First-principles data

TASK on r²SCAN geometries predicts that AlP (F-43m) with Sn replacing 3.12% of the Al atoms (7.6×10²⁰ cm⁻³) (neutral dopants arranged periodically, fixed undoped r2SCAN cell, without spin-orbit interaction) (remark: the same calculation in HSE06 missed its lab check) has a computed doped-minus-undoped band gap difference using the host-like band edges of -0.045 eV. HSE06 on r²SCAN geometries predicts that GaAs (F-43m) with F on 6.25% of the As sites (1.4×10²¹ cm⁻³) (periodic array of neutral dopants, at the undoped r2SCAN lattice, site symmetry mm2, no spin-orbit coupling) (remark: not checked against measurements; the host is distorted throughout the cell; other states lie between the host-like edges) has a computed doped-minus-undoped band gap difference using the host-like band edges of 0.355 eV and a computed E_g between filled and empty bands (doped supercell, sampled k-points) of 1.427 eV. LAK on r²SCAN geometries predicts that Ia-3 In₂O₃ containing 1.9×10²¹ B atoms/cm³ in place of 6.25% of the In atoms (dopants: neutral and periodic, site neighbors: 6 O, lattice: undoped r2SCAN, site symmetry: 1, SOC: off) (remark: the same calculation in HSE06 missed its lab check; another form is close in energy, and other methods may prefer it; other states lie between the host-like edges) has a computed doped-minus-undoped band gap difference using the host-like band edges of 0.002 eV. r2SCAN predicts that 3C-SiC:Pb (F-43m, [Pb] = 1.5×10²¹ cm⁻³, 3.12% of Si sites) (neutral dopants arranged periodically, fixed undoped r2SCAN cell, without spin-orbit interaction) (remark: the same calculation in HSE06 missed its lab check) has a computed doped-minus-undoped band gap difference using the host-like band edges of 0.012 eV.